compound  space group  theory  calculated VBM–CBM gap [eV]
ZnHPO4·H2O  P1  r²SCAN+rVV10  4.8